Simulation summary

At the HSE level, a boron–vacancy defect pair (B_Al–v_N) in AlN (aluminum nitride) (charge +2, spin 1/2, about Cs symmetry, nucleus: Al with 3 N at 1.82 to 1.83 Å, 3.45 Å from the atom with the most spin) (remark: the isotropic part lacks core polarization) shows a ²⁷Al principal hyperfine constant Aii (smallest in magnitude) of -1.91 MHz, a principal ²⁷Al hyperfine coupling of second-largest magnitude of -2.07 MHz and an aluminum-27 A-tensor principal value with the largest magnitude of 18.7 MHz.